* C10H8O3 [P-1]: r²SCAN+rVV10 energy above hull 238 meV/atom, cohesive energy 5.22 eV/atom, density 1.56 g/cm³
* CuMg2WO6 [P21/c]: r²SCAN energy above hull 90 meV/atom, cohesive energy 5.48 eV/atom, density 6.16 g/cm³, formation energy with spin-orbit coupling -2.246 eV/atom